Simulation summary

## In2O3(001) (bixbyite, Ia-3) with an amorphous Al2O3 overlayer, O vacancy (charge +2; 1.2 Å into the amorphous Al2O3 from the interface; nearest its centre are O at 1.6 Å, Al at 2.1 Å and In at 2.5 Å) in a stack
PBEsol on HSE06 geometries results
remark: atoms' shifts narrowly missed their lab check; one small model of the interface
initial-state O 1s binding-energy shift caused by the defect (one atom 1.6 Å from the defect's centre): 0.91 eV
initial-state Al 2p binding-energy shift caused by the defect (one atom 2.1 Å from the defect's centre): 0.99 eV
initial-state In 3d binding-energy shift caused by the defect (one atom 2.5 Å from the defect's centre): 0.94 eV
initial-state O 1s binding-energy shift caused by the defect (one atom 2.5 Å from the defect's centre): 0.75 eV
initial-state Al 2p binding-energy shift caused by the defect (one atom 2.7 Å from the defect's centre): 0.74 eV
initial-state O 1s binding-energy shift caused by the defect (mean over 2 atoms 2.9 Å from the defect's centre): 1.07 eV

## amorphous SiO2 with 4.1 Si-CH3 groups/nm², O atom (in C5H10O2; bonded to H and C) of reacted tBuCOOH (turned into C6H13O2 (with CH3 from the slab, on Si)), θ = 0.69 nm⁻²
HSE06 ΔSCF on r²SCAN+rVV10 geometries results
remark: its lab check passed, but had no case like this; one small patch, and a learned potential made the glass; other products may be lower
core-level O 1s binding energy (from the vacuum level of the adsorbate-free surface, calibrated to one measured line): 537.81 eV
core-level O 1s binding-energy shift (relative to the substrate's own line): 0.54 eV

## silicon (space group Fd-3m), decohesion at a (111) layer of interstitial hydrogen atoms, Γ_H = 3.9 nm⁻² (1 per 2 primitive 2D cells), cell charge q = 0, cleaved between atomic planes spaced by 2.36 Å
HSE06 on r²SCAN geometries results
remark: not checked against measurements; may depend on the slab's thickness; less certain, as the guest may lift the face's reconstruction
change in the relaxed work of separation per H atom (its segregation energy from the crystal to the new surface, negative if it embrittles): -2.83 eV
relative change in the relaxed work of separation (from the pure crystal's): -57.7 %
relaxed work of separation (both faces together): 1.293 J/m²

## the aqueous conversion of [Mn(HPO4)(H2O)5] (octahedral, sextet, ligand bound by 1 phosphoryl O, protonated at phosphoryl O) to [Mn(HPO4)(H2O)4] (octahedral, sextet, ligand bound by 2 phosphoryl O, protonated at phosphoryl O), balanced by liquid water; ligand, in any protonation state: phosphate
r²SCAN-D4/SMD//B3LYP-D4 with no outer waters results
remark: not checked against measurements
standard Gibbs energy change at 25 °C: 10.6 kJ/mol

## Al(CH3CH(CH2)CH3)2I on Al-terminated γ-TiAl(110)
detailed balance with unit sticking on rev-vdW-DF2 results
remark: this method missed its lab check on binding energies; some starts fell apart, so it may be short-lived
log10 of the desorption rate constant in s⁻¹ (200 °C): 3.1
log10 of the desorption rate constant in s⁻¹ (300 °C): 5.9
log10 of the desorption rate constant in s⁻¹ (400 °C): 7.8

## gaseous Sn(OH)(acac), name: (acetylacetonato)(hydroxo)tin
ωB97M-V//ωB97X-D3(BJ) results
C 2p share of the orbital emptied by vertical ionization: 59 %
O 2p share of the orbital emptied by vertical ionization: 35 %
root-mean-square radius of the orbital emptied by vertical ionization: 1.8 Å

## NaCl-type ZnO with Be substituting 25% of the cations, fully relaxed Zn36Be12O48 supercell, one special quasi-random structure
HSE06 on r²SCAN+rVV10 geometries results
remark: this method missed its lab check
calculated band gap (counting any defect levels): 3.2 eV

## thermal Rh ALD on a Rh(111) substrate (precursor: Rh(EtCp)(1,3-CHD), first co-reactant: O2, second co-reactant: H2), doses: 10 Pa for 2 s then 100 Pa for 10 s then 100 Pa for 10 s, with 5 s purges, chd: 1,3-cyclohexadiene
a mean-field microkinetic model on rev-vdW-DF2 (worse than guessing on published processes) results
remark: this model missed its lab check; the model has no sink for the precursor's carbon, so any that stays limits growth; no growth of Rh; that may be false, as this functional puts deposition too far uphill; not yet steady
net Rh growth per cycle (100 °C): 0.063 atoms/nm²

## displacement of 2 H2O from aqueous [Al(H2O)6]³⁺ by one C3H2O4²⁻ ion to form [Al(C3H2O4)(H2O)4]⁺, ligand, in any protonation state: malonate
r²SCAN-D4/SMD//B3LYP-D4 with no outer waters results
remark: the same calculation in ωB97M-V/SMD missed its lab check; the method's mean absolute error on like measurements is 8.8 log units
log10 of the binding constant at 25 °C: 25.3

## Mo_6/TiO2(110) (rutile, clean surface), unreacted on the surface
rev-vdW-DF2 results
remark: the same calculation in r2SCAN+rVV10 missed its lab check; depends on the slab's thickness
energy of the heaped or upright form less the flat-lying form: -1.44 eV

## hexagonal lanthanum oxide (space group P-3m1), Ge-H pair (Ge_La–H_i), lowest-energy configuration for each charge state
r2SCAN results
remark: not checked against measurements
lowest principal value of the elastic dipole (positive if it expands the crystal) (charge +2, Fermi level at the valence band top): -7.1 eV
middle principal value of the elastic dipole (positive if it expands the crystal) (charge +2, Fermi level at the valence band top): -4.9 eV
highest principal value of the elastic dipole (positive if it expands the crystal) (charge +2, Fermi level at the valence band top): 8.8 eV

## silicon dangling bond back-bonded to three nitrogen atoms near the interface of Si3N4 on polar Al0.25Ga0.75N faces, 1.0 Å into the amorphous Si3N4 from interface 2, the N face, (000-1), of Al0.25Ga0.75N against Si3N4, total charge +1, reaction: Si-H + H on an anion → bare Si + H2
r²SCAN + transition-state theory with a kT/h prefactor results
remark: one path at one site in one model; not checked against measurements
log10 of the zero-point-corrected forward rate per second (at 125 °C): -8.7
log10 of the zero-point-corrected forward rate per second (at 400 °C): 0.4

## Cu(100) with 3.9 F per nm² on its terrace, etch step *CuF + *F → CuF2(g) (the Cu is an adatom, and takes F from the terrace), 1.01 nm² cell
transition-state theory on r²SCAN+rVV10 results
remark: not checked against measurements; a higher saddle may lie on the way; the products lie above the transition state
log10 of the rate constant of crossing the barrier in s⁻¹ (25 °C): 9.2
log10 of the rate constant of crossing the barrier in s⁻¹ (250 °C): 10.8
log10 of the rate constant of crossing the barrier in s⁻¹ (600 °C): 11.6

## titanium nitride (space group Fm-3m), triaxial tension, σ1 = σ2 = σ3
PBEsol results
remark: not checked against measurements; in r2SCAN an instability sets in before the peak
ideal hydrostatic tensile strength (first peak of the true stress): 51.0 GPa
engineering mean linear strain at the peak stress: 16 %

## gaseous Hf(OEt)3, name: triethoxohafnium
binary-encounter-Bethe (BEB) theory on Hartree-Fock orbitals with an ωB97M-V threshold results
remark: not checked against measurements; Hartree-Fock's electronic state may differ from DFT's
total electron-impact ionization cross section at 8 eV: 0.518 Å²
total electron-impact ionization cross section at 10 eV: 0.995 Å²
total electron-impact ionization cross section at 12 eV: 1.48 Å²
total electron-impact ionization cross section at 15 eV: 3.42 Å²
total electron-impact ionization cross section at 20 eV: 8.34 Å²
total electron-impact ionization cross section at 30 eV: 16.1 Å²

## CH4 on an amorphous Si2N2O substrate functionalized with NH2 (1.7/nm²), OH (3.4/nm²) and NH (3.4/nm²), 0.85 intact molecules per nm²
r²SCAN+rVV10 results
remark: one small patch, and a learned potential made the glass; the surface is metastable, as it has a lower form
shortest nonbonded distance from adsorbate C to surface H: 2.61 Å
largest change in C-H bond length on adsorption: 0.003 Å